## CaCoGe [P4/nmm], pressurized to 3 GPa
r²SCAN results
volume: 18 A^3/atom

## NiO2F [C2221]
r²SCAN results
volume: 9 A^3/atom

## IrCuAl₂ [Cmme], pressurized to 6 GPa
PBEsol results
volume: 13 A^3/atom

## LiY2Cu2 [P4/mbm], at 8 GPa
r²SCAN+rVV10 results
volume: 19 A^3/atom